DFT results

According to DFT (PBEsol), the neutral point defect Vac_Sr in Sr-Pd-Zn-Ga compound SrPdZnGa in R3m (32-atom cell) has an electronic density of states near the Fermi level (within about 0.4 eV) of 0.471 states/eV per atom. According to DFT (PBEsol), the neutral point defect Vac_Sn in Ir-Pd-Zn-Sn compound IrPdZnSn in I4̄m2 (32-atom cell, from the pure elements) has an E_f of 1.62 eV. According to r2SCAN meta-GGA, a (010) film of scandium tantalum niobium carbide (Sc₃Ta₂NbC₆) (about 14 Å thick ({11-20} on the underlying hexagonal axes), with Hf for the outermost Sc) has an electronic density of states near the Fermi level (within about 0.2 eV) of 0.253 states/eV per atom. At the HSE12s level, Mo₂Ta₂Si₂BC₅ in Cm (close pair) (remark: doubtful: it includes the strain energy of another functional's geometry) shows an E(pair) − E(isolated defects) of -6.250 eV. At the TM level, the point defect W_Ti in pyrochlore Ti₂Lu₂O₇ in Fd3̄m (1 in 8) (remark: doubtful: the moment doesn't fit the electron count, so bands are partly filled on this k-mesh) shows a total magnetization of the cell of 1.888 μ_B and a largest atomic spin magnetic moment of 1.092 μ_B. At the DFT (PBEsol) level, the point defect Hg_In (site 1 of 4) in Al₃In₄PAs₆ in R3m (1 in 12) (remark: doubtful: it relaxed to a cell whose proportions differ from the given one's by over 8%) shows a total magnetization of the cell of 0.151 μ_B and a largest atomic spin magnetic moment of 0.020 μ_B. According to HSE06 hybrid DFT, VNbO4 in Pmma has an electronic density of states near the Fermi level (within about 0.4 eV) of 0.176 states/eV per atom, a DOS spin polarization near EF of 49.06 % and a largest atomic spin magnetic moment of 1.274 μ_B. According to HSE12, lithium strontium antimonide (LiSrSb) in P4/nmm has a modulus of rigidity (Hill average) of 26.09 GPa, an isotropic Young's modulus in the Voigt–Reuss–Hill (VRH) scheme of 63.00 GPa, a c11 of 77.94 GPa, a c12 of 13.73 GPa, a c13 of 23.82 GPa and a c33 of 48.41 GPa. At the MACE-MPA-0 (machine-learned potential) level, the (001) surface of CsHgBrI2 in P21/m (8.2 Å film) shows a γ_surf of 0.04 J/m2. At the HSE06 hybrid DFT level, the (100) surface of BaSrMgAs2 in Cmc21 (9.0 Å film) shows an E_vac − E_CBM of 2.62 eV. At the HSE06 hybrid DFT level, magnesium lead selenide (MgPb₄Se₅) in C2/m shows a mean atomic volume of 27.6 Å^3/atom. At the r2SCAN meta-GGA level, Hf₄C₂AsSe in P6̄m2 shows an electronic density of states near the Fermi level (within about 0.2 eV) of 0.314 states/eV per atom. At the r2SCAN+SOC level, the (101) surface of Zr4AuAs in P4/mcc (6.3 Å film) (remark: doubtful: it includes the strain energy of another functional's geometry) shows a γ_surf of 1.66 J/m2. At the PET-MAD-S 1.6 (machine-learned potential) level, ordered BaMgAuSi₁.₅Ge₀.₅ in C2 shows a modulus of rigidity (Hill average) of 42.64 GPa, an isotropic Young's modulus in the Voigt–Reuss–Hill (VRH) scheme of 104.0 GPa, a highest Gamma-point phonon wavenumber of the calculated cell of 349.0 cm^-1, a formation energy referenced to the I4̄m2 phases of BaMgAuSi₂ and BaMgAuGe₂ of -0.463 meV/atom, a polycrystalline Poisson's ratio ν (Hill average) of 0.219 and an isotropic aggregate VP of 4.264 km s⁻¹. At the r2SCAN+rVV10 level, Y substituting for Sr (site 3 of 3) in SrSiO3 in P-1 (1 in 6) shows a total magnetization of the cell of 0.990 μ_B and a largest atomic spin magnetic moment of 0.150 μ_B. According to DFT-LDA, a neutral Sb-on-In antisite (next to 3 P and 1 Sb) in In5P2As2Sb in Cm (30-atom cell, from the pure elements) (remark: doubtful: it includes the strain energy of another functional's geometry) has an E_f of 1.67 eV. According to DFT (PBEsol), a (112̄0) slab of Zr₄SiC₂P in P6̄m2 (5.0 Å film) has a γ_surf of 2.29 J/m2. According to DFT (PBEsol), the Ba-La-Co compound BaLa₂Co in P3̄m1 has a mean atomic volume of 34.4 Å^3/atom. According to mBEEF, the neutral point defect Bᵢ in Mg-Pd-In compound Mg₅Pd₄In₄ in P1̄ (26-atom cell) has an electronic density of states near the Fermi level (within about 0.4 eV) of 0.308 states/eV per atom. At the CAM-B3LYP level, silver cadmium aluminum sulfide (AgCd₂AlS₄) in I4̄2m shows a calculated band gap of 5.21 eV. According to PET-OMat-S (machine-learned potential), Sb substituting for Te in Cd5S2Se2Te in Cm (1 in 4) has a substitution energy E_sub of 1.52 eV. According to HSE06 hybrid DFT, the point defect Nb_Zr in Mg-Zr-Au-Ag compound MgZrAuAg in F4̄3m (1 in 8) (remark: doubtful: it includes the strain energy of another functional's geometry) has a substitution energy E_sub of 1.49 eV. At the HSE06 hybrid DFT level, Mg3Y3Ir2Al in P31m shows an electronic density of states near the Fermi level (within about 0.4 eV) of 0.497 states/eV per atom. At the HSE06 hybrid DFT level, the (101) surface of scheelite-type LuVO4 in I41/a (4.5 Å film) shows a γ_surf of 0.60 J/m2. According to r2SCAN meta-GGA, HgZnS2 in Pmn21 has a formation energy of -0.60 eV/atom. According to MACE-MPA-0 (machine-learned potential), Ag substituting for Mg in MgC2 in P42/mnm (1 in 16) has a substitution energy E_sub of 2.96 eV. At the DFT (PBEsol) level, the neutral point defect Nb_Mo (8-fold site) in Nb-Mo-Al compound Nb₅Mo₄Al in P4/mmm (40-atom cell) shows an electronic density of states near the Fermi level (within about 0.4 eV) of 0.699 states/eV per atom. At the rVV10 level, the point defect Sb_Se (site 4 of 5) in ordered HfS₀.₇₅Se₁.₂₅ in P3m1 (1 in 20) shows a substitution energy E_sub of 2.39 eV. At the r2SCAN meta-GGA level, ordered Sn₀.₁₂₅Ge₀.₁₂₅Si₀.₇₅ in P4̄2m shows a lattice parameter a of 5.608 Å, a lattice constant c of 5.614 Å, a calculated density of 3.385 g cm⁻³, a nearest-neighbor distance averaged over all atoms of 2.408 Å and a mean bond length at the Si site for 4-fold coordination of 2.415 Å. At the DFT (PBEsol) level, the (11-20) surface of MoRhCo2 in P3m1 (5.3 Å film) shows an electronic density of states near the Fermi level (within about 0.2 eV) of 1.278 states/eV per atom, a DOS spin polarization near EF of -32.29 % and a largest atomic spin magnetic moment of 1.922 μ_B. At the r2SCAN+rVV10 level, the point defect Pt_In in yttrium indium oxide (YInO₃) in P6₃cm (1 in 6) (remark: doubtful: it includes the strain energy of another functional's geometry) shows a substitution energy E_sub of 4.63 eV. According to DFT (PBEsol), Ti2MnIn in P4/mmm has a mean atomic volume of 15.6 Å^3/atom.